Calculated properties

Within DFT (r2SCAN), GdLi3As2 (P-3m1, #164) (remark: the magnetic order is undecided) is found to have a magnetization M of 0.00 μ_B/atom.

Within DFT (r2SCAN), MoNb (Fd-3m, #227) is found to have a magnetization M of 0.00 μ_B/atom.

Within DFT (r2SCAN), GaDy (Cmcm, #63) (remark: 4f moments left out) is found to have a magnetization M of 0.12 μ_B/atom.

Within DFT (r2SCAN), Rh3Ru (Pm-3m, #221) is found to have a magnetization M of 0.00 μ_B/atom.

Within DFT (r2SCAN), Mg2CdTe3 (Cc) is found to have a magnetization M of 0.00 μ_B/atom.

Within r²SCAN+rVV10, Sn2NiSr (Cmcm, #63) is found to have a magnetization M of 0.00 μ_B/atom.

SnCdCu2Te3S (Cm, #8) was studied in HSE06+D3, where its magnetization M equals 0.00 μ_B/atom.

Within DFT (r2SCAN), ZnBaB2O5 (C2, #5) is found to have a magnetization M of 0.00 μ_B/atom.

Rh3SrP2 (C2/m, #12) was studied in DFT (r2SCAN), where its magnetization M equals 0.00 μ_B/atom.

TiTe5 (Cmcm, #63) was studied in DFT (LDA), where its magnetization M equals 0.00 μ_B/atom.

Within r²SCAN+rVV10, Mg2CdS3 (Fdd2) is found to have a magnetization M of 0.00 μ_B/atom.

Ta2SrBaO7 (Immm, #71) was studied in DFT (r2SCAN), where its magnetization M equals 0.00 μ_B/atom.

CuLaTeSe (P21/c, #14) was studied in r²SCAN+rVV10, where its magnetization M equals 0.00 μ_B/atom.

Within DFT (r2SCAN), Cu4Be (I4/mmm) is found to have a magnetization M of 0.00 μ_B/atom.

Within r²SCAN+rVV10, InAlN2 (Pna21) is found to have a magnetization M of 0.00 μ_B/atom.

TaHfC (F-43m, #216) was studied in DFT (r2SCAN), where its magnetization M equals 0.00 μ_B/atom.

Pd5TcSc6 (Cmmm, #65) was studied in DFT-PBEsol, where its magnetization M equals 0.00 μ_B/atom.

CaSrSi (Pnma, #62) was studied in DFT (r2SCAN), where its magnetization M equals 0.00 μ_B/atom.

Li2Cr2O7 (C2/c) was studied in DFT (r2SCAN), where its magnetization M equals 0.00 μ_B/atom.

Sn2NbSbP6O24 (R3, #146) was studied in r²SCANh, where its magnetization M equals 0.00 μ_B/atom.

La3InTe6 (Pnnm) was studied in DFT (r2SCAN), where its magnetization M equals 0.00 μ_B/atom.

Within r²SCAN+rVV10, Cu2Ca3Ge3O12 (Ia-3d, #230) is found to have a magnetization M of 0.00 μ_B/atom.

KZnAs (P63/mmc) was studied in hybrid DFT (HSE06), where its magnetization M equals 0.00 μ_B/atom.

Within r²SCAN+U, ZnMg2O3 (P-3m1, #164) is found to have a magnetization M of 0.00 μ_B/atom.

Within r²SCAN+U, MoCa2O4 (Pbca, #61) is found to have a magnetization M of 0.00 μ_B/atom.

Sc5Sb4Te (Immm, #71) was studied in DFT (r2SCAN), where its magnetization M equals 0.00 μ_B/atom.

spinel In2CdSe4 was studied in DFT (r2SCAN), where its magnetization M equals 0.00 μ_B/atom.

Within DFT (LDA), tetragonal GeO2 is found to have a magnetization M of 0.00 μ_B/atom.

Within r²SCAN+rVV10, InClF2 (P42/mnm, #136) is found to have a magnetization M of 0.00 μ_B/atom.

Within r²SCAN+U, FeCu2Na3O6 (C2/m, #12) is found to have a magnetization M of 0.00 μ_B/atom.

Ag2CdSnTe4 (I-42m) was studied in r²SCAN+rVV10, where its magnetization M equals 0.00 μ_B/atom.

Sn7Ge16TaO48 (C2, #5) was studied in DFT (r2SCAN), where its magnetization M equals 0.00 μ_B/atom.